Relaxed structures from a DFT study of the etch step I(g) → I (on its neighbour Si and a further Si), with the surface's Si-Si parted (the first reaction of I• near the Si-Si back bond of (*Si)2(*SiH)SiI) on Si(100)-(2×1), with one H on each dimer atom

They can include metastable forms and reference structures, such as a clean host or a free molecule. Learned potentials proposed many of the starting structures, and made any amorphous part.

A slab (H23I2Si56, net moment 1 μB), relaxed in r2SCAN+rVV10 with the first 32 atoms held:
81
Lattice="10.8715 0 0 0 10.8715 0 0 0 27.5" pbc="T T F"
H 0.806 0.806 6.005
H 6.239 0.804 6
H 1.912 1.912 6.005
H 7.35 1.914 6
H 3.524 3.524 6.005
H 8.957 3.522 6
H 4.63 4.63 6.005
H 10.068 4.632 6
H 0.804 6.239 6
H 6.242 6.242 6.005
H 7.348 7.348 6.005
H 1.914 7.35 6
H 3.522 8.957 6
H 8.959 8.959 6.005
H 4.632 10.068 6
H 10.066 10.066 6.005
Si 0 0 6.928
Si 5.436 0 6.928
Si 2.718 2.718 6.928
Si 8.154 2.718 6.928
Si 0 5.436 6.928
Si 5.436 5.436 6.928
Si 2.718 8.154 6.928
Si 8.154 8.154 6.928
Si 4.077 1.359 8.287
Si 9.513 1.359 8.287
Si 1.359 4.077 8.287
Si 6.795 4.077 8.287
Si 4.077 6.795 8.287
Si 9.513 6.795 8.287
Si 1.359 9.513 8.287
Si 6.795 9.513 8.287
Si 8.131 0.025 9.644
Si 5.461 2.694 9.644
Si 10.846 2.742 9.643
Si 8.174 5.413 9.643
Si 2.696 5.459 9.644
Si 0.024 8.131 9.643
Si 5.412 8.175 9.645
Si 2.742 10.847 9.641
Si 1.354 1.355 10.911
Si 4.082 4.079 10.918
Si 6.795 6.794 10.921
Si 9.513 9.513 10.916
Si 6.796 1.362 11.088
Si 9.507 4.076 11.084
Si 1.361 6.796 11.083
Si 4.077 9.513 11.083
Si 2.722 2.71 12.219
Si 5.444 5.428 12.245
Si 8.156 8.155 12.23
Si 0 10.87 12.234
Si 8.153 2.721 12.495
Si 10.861 5.445 12.477
Si 2.714 8.159 12.486
Si 5.438 10.868 12.482
Si 9.59 1.28 13.727
Si 3.997 1.43 13.717
Si 1.412 3.985 13.697
Si 4.171 6.742 13.724
Si 9.43 6.874 13.727
Si 6.872 9.432 13.721
Si 1.279 9.59 13.733
Si 6.726 4.157 13.754
Si 2.214 0.506 14.949
Si 0.508 2.206 14.949
Si 3.237 4.906 14.856
Si 10.361 8.66 14.949
Si 8.658 10.363 14.945
Si 4.937 3.198 14.956
Si 7.655 5.951 14.974
Si 5.952 7.657 14.971
H 2.599 0.134 16.341
H 0.132 2.606 16.336
H 8.084 5.578 16.35
H 5.55 8.083 16.339
H 10.735 8.283 16.343
H 8.276 10.743 16.337
H 5.25 2.821 16.359
I 2.429 5.55 17.148
I 5.405 5.449 18.442

A slab (H23I2Si56, net moment 1 μB), relaxed in r2SCAN+rVV10 with the first 32 atoms held:
81
Lattice="10.8715 0 0 0 10.8715 0 0 0 25" pbc="T T F"
H 0.806 0.806 6.005
H 6.239 0.804 6
H 1.912 1.912 6.005
H 7.35 1.914 6
H 3.524 3.524 6.005
H 8.957 3.522 6
H 4.63 4.63 6.005
H 10.068 4.632 6
H 0.804 6.239 6
H 6.242 6.242 6.005
H 7.348 7.348 6.005
H 1.914 7.35 6
H 3.522 8.957 6
H 8.959 8.959 6.005
H 4.632 10.068 6
H 10.066 10.066 6.005
Si 0 0 6.928
Si 5.436 0 6.928
Si 2.718 2.718 6.928
Si 8.154 2.718 6.928
Si 0 5.436 6.928
Si 5.436 5.436 6.928
Si 2.718 8.154 6.928
Si 8.154 8.154 6.928
Si 4.077 1.359 8.287
Si 9.513 1.359 8.287
Si 1.359 4.077 8.287
Si 6.795 4.077 8.287
Si 4.077 6.795 8.287
Si 9.513 6.795 8.287
Si 1.359 9.513 8.287
Si 6.795 9.513 8.287
Si 8.128 0.02 9.649
Si 5.458 2.689 9.647
Si 10.852 2.738 9.647
Si 8.173 5.418 9.646
Si 2.698 5.455 9.647
Si 0.018 8.134 9.647
Si 5.415 8.18 9.649
Si 2.745 10.851 9.646
Si 1.371 1.362 10.925
Si 4.073 4.062 10.924
Si 6.803 6.81 10.931
Si 9.499 9.506 10.933
Si 6.776 1.338 11.09
Si 9.5 4.068 11.076
Si 1.368 6.806 11.077
Si 4.098 9.535 11.086
Si 5.441 5.428 12.222
Si 0.003 10.87 12.227
Si 2.746 2.689 12.265
Si 8.13 8.18 12.28
Si 8.136 2.697 12.484
Si 10.864 5.441 12.458
Si 2.735 8.179 12.479
Si 5.437 10.869 12.557
Si 9.58 1.271 13.709
Si 1.413 4.001 13.686
Si 6.709 4.137 13.715
Si 4.174 6.744 13.692
Si 9.445 6.863 13.714
Si 1.298 9.602 13.717
Si 4.012 1.422 13.855
Si 6.854 9.451 13.875
Si 0.462 2.245 14.937
Si 3.192 4.974 14.879
Si 7.681 5.891 14.938
Si 10.418 8.624 14.94
Si 2.14 0.535 14.997
Si 4.902 3.296 14.99
Si 5.968 7.565 14.998
Si 8.747 10.338 14.995
H 0.059 2.653 16.313
H 8.074 5.488 16.32
H 10.812 8.237 16.324
I 5.478 0.011 16.393
H 2.357 0.143 16.413
H 5.255 3.118 16.42
H 5.557 7.769 16.409
H 8.556 10.738 16.412
I 2.481 5.683 17.139

A slab (H23I2Si56, net moment 1 μB), relaxed in r2SCAN+rVV10 with the first 32 atoms held:
81
Lattice="10.8715 0 0 0 10.8715 0 0 0 25" pbc="T T F"
H 0.806 0.806 6.005
H 6.239 0.804 6
H 1.912 1.912 6.005
H 7.35 1.914 6
H 3.524 3.524 6.005
H 8.957 3.522 6
H 4.63 4.63 6.005
H 10.068 4.632 6
H 0.804 6.239 6
H 6.242 6.242 6.005
H 7.348 7.348 6.005
H 1.914 7.35 6
H 3.522 8.957 6
H 8.959 8.959 6.005
H 4.632 10.068 6
H 10.066 10.066 6.005
Si 0 0 6.928
Si 5.436 0 6.928
Si 2.718 2.718 6.928
Si 8.154 2.718 6.928
Si 0 5.436 6.928
Si 5.436 5.436 6.928
Si 2.718 8.154 6.928
Si 8.154 8.154 6.928
Si 4.077 1.359 8.287
Si 9.513 1.359 8.287
Si 1.359 4.077 8.287
Si 6.795 4.077 8.287
Si 4.077 6.795 8.287
Si 9.513 6.795 8.287
Si 1.359 9.513 8.287
Si 6.795 9.513 8.287
Si 8.134 0.014 9.648
Si 5.459 2.698 9.64
Si 10.848 2.749 9.644
Si 8.179 5.415 9.643
Si 2.686 5.458 9.642
Si 0.019 8.128 9.643
Si 5.415 8.178 9.642
Si 2.736 10.856 9.643
Si 1.36 1.373 10.922
Si 4.066 4.073 10.911
Si 6.803 6.799 10.922
Si 9.513 9.493 10.937
Si 6.811 1.372 11.074
Si 9.525 4.097 11.088
Si 1.333 6.777 11.085
Si 4.07 9.508 11.072
Si 10.868 0.01 12.225
Si 5.427 5.435 12.211
Si 2.71 2.738 12.253
Si 8.157 8.128 12.275
Si 5.442 0.009 12.441
Si 8.179 2.734 12.478
Si 10.857 5.44 12.54
Si 2.689 8.146 12.456
Si 9.608 1.303 13.728
Si 4.017 1.42 13.694
Si 6.72 4.16 13.691
Si 4.133 6.727 13.688
Si 6.87 9.47 13.701
Si 1.275 9.583 13.696
Si 1.42 3.992 13.797
Si 9.449 6.859 13.883
Si 2.259 0.454 14.914
Si 4.966 3.192 14.913
Si 3.285 4.904 14.92
Si 5.86 7.741 14.906
Si 8.64 10.414 14.936
Si 0.562 2.139 14.973
Si 7.482 5.969 14.998
Si 10.357 8.738 14.979
H 2.65 0.055 16.297
H 5.339 2.841 16.312
H 5.464 8.112 16.295
H 8.242 10.799 16.321
H 0.225 2.379 16.401
I 10.254 5.287 16.356
H 7.412 5.593 16.435
H 10.777 8.48 16.382
I 2.977 5.516 17.308

A slab (H23I2Si56, net moment 1 μB), relaxed in r2SCAN+rVV10 with the first 32 atoms held:
81
Lattice="10.8715 0 0 0 10.8715 0 0 0 25" pbc="T T F"
H 0.806 0.806 6.005
H 6.239 0.804 6
H 1.912 1.912 6.005
H 7.35 1.914 6
H 3.524 3.524 6.005
H 8.957 3.522 6
H 4.63 4.63 6.005
H 10.068 4.632 6
H 0.804 6.239 6
H 6.242 6.242 6.005
H 7.348 7.348 6.005
H 1.914 7.35 6
H 3.522 8.957 6
H 8.959 8.959 6.005
H 4.632 10.068 6
H 10.066 10.066 6.005
Si 0 0 6.928
Si 5.436 0 6.928
Si 2.718 2.718 6.928
Si 8.154 2.718 6.928
Si 0 5.436 6.928
Si 5.436 5.436 6.928
Si 2.718 8.154 6.928
Si 8.154 8.154 6.928
Si 4.077 1.359 8.287
Si 9.513 1.359 8.287
Si 1.359 4.077 8.287
Si 6.795 4.077 8.287
Si 4.077 6.795 8.287
Si 9.513 6.795 8.287
Si 1.359 9.513 8.287
Si 6.795 9.513 8.287
Si 8.116 0.028 9.65
Si 10.855 2.743 9.644
Si 2.7 5.437 9.637
Si 8.181 5.412 9.64
Si 0.021 8.137 9.643
Si 5.413 8.186 9.64
Si 2.744 10.853 9.643
Si 5.457 2.691 9.651
Si 1.378 1.375 10.921
Si 4.073 4.06 10.936
Si 6.808 6.811 10.901
Si 9.513 9.528 10.918
Si 6.775 1.355 11.111
Si 9.516 4.074 11.082
Si 1.357 6.775 11.052
Si 4.082 9.525 11.086
Si 0.013 0.028 12.224
Si 5.453 5.443 12.2
Si 8.158 8.166 12.234
Si 2.719 2.707 12.289
Si 2.731 8.121 12.43
Si 5.408 0.001 12.544
Si 8.166 2.711 12.485
Si 10.867 5.45 12.477
Si 1.222 9.476 13.591
Si 9.614 1.286 13.738
Si 1.423 4.032 13.734
Si 6.736 4.174 13.688
Si 4.183 6.736 13.685
Si 9.429 6.872 13.727
Si 6.882 9.44 13.739
Si 3.981 1.448 13.839
Si 4.977 3.28 14.944
Si 3.245 4.969 14.904
Si 7.644 5.939 14.941
Si 5.95 7.648 14.949
Si 10.374 8.648 14.939
Si 0.432 2.324 15.017
Si 8.684 10.362 14.951
Si 2.318 0.919 15.48
H 2.036 10.349 15.729
H 10.778 2.824 16.32
H 5.421 2.987 16.332
H 8.016 5.54 16.329
H 5.546 8.018 16.335
H 10.801 8.288 16.322
H 8.314 10.739 16.346
I 2.57 5.824 17.127
I 3.024 1.613 17.779

A slab (H23I2Si56, net moment 1 μB), relaxed in r2SCAN+rVV10 with the first 32 atoms held:
81
Lattice="10.8715 0 0 0 10.8715 0 0 0 25" pbc="T T F"
H 0.806 0.806 6.005
H 6.239 0.804 6
H 1.912 1.912 6.005
H 7.35 1.914 6
H 3.524 3.524 6.005
H 8.957 3.522 6
H 4.63 4.63 6.005
H 10.068 4.632 6
H 0.804 6.239 6
H 6.242 6.242 6.005
H 7.348 7.348 6.005
H 1.914 7.35 6
H 3.522 8.957 6
H 8.959 8.959 6.005
H 4.632 10.068 6
H 10.066 10.066 6.005
Si 0 0 6.928
Si 5.436 0 6.928
Si 2.718 2.718 6.928
Si 8.154 2.718 6.928
Si 0 5.436 6.928
Si 5.436 5.436 6.928
Si 2.718 8.154 6.928
Si 8.154 8.154 6.928
Si 4.077 1.359 8.287
Si 9.513 1.359 8.287
Si 1.359 4.077 8.287
Si 6.795 4.077 8.287
Si 4.077 6.795 8.287
Si 9.513 6.795 8.287
Si 1.359 9.513 8.287
Si 6.795 9.513 8.287
Si 8.133 0.027 9.649
Si 5.464 2.696 9.647
Si 10.844 2.739 9.648
Si 8.174 5.409 9.646
Si 2.699 5.456 9.648
Si 0.019 8.135 9.647
Si 5.415 8.173 9.647
Si 2.736 10.853 9.646
Si 1.344 1.352 10.929
Si 4.092 4.081 10.926
Si 6.791 6.782 10.927
Si 9.518 9.525 10.93
Si 6.815 1.378 11.09
Si 9.49 4.057 11.086
Si 1.348 6.786 11.077
Si 4.085 9.525 11.076
Si 2.723 2.715 12.222
Si 8.154 8.152 12.227
Si 10.847 0.023 12.274
Si 5.464 5.408 12.268
Si 5.456 0.018 12.483
Si 10.845 5.42 12.479
Si 2.712 8.16 12.459
Si 8.155 2.718 12.557
Si 4.015 1.444 13.713
Si 1.408 3.982 13.695
Si 4.151 6.741 13.689
Si 9.423 6.858 13.716
Si 6.882 9.447 13.71
Si 1.289 9.581 13.712
Si 9.579 1.296 13.859
Si 6.732 4.141 13.86
Si 2.26 0.474 14.937
Si 3.179 4.962 14.882
Si 5.907 7.694 14.937
Si 10.399 8.612 14.939
Si 0.584 2.185 14.995
Si 4.856 3.25 14.99
Si 7.618 6.018 14.999
Si 8.687 10.286 14.99
H 2.662 0.081 16.318
H 5.501 8.097 16.314
H 10.784 8.22 16.324
H 0.373 2.59 16.407
I 8.133 2.704 16.408
H 5.032 2.894 16.419
H 8.013 5.808 16.415
H 8.288 10.493 16.406
I 2.482 5.659 17.151
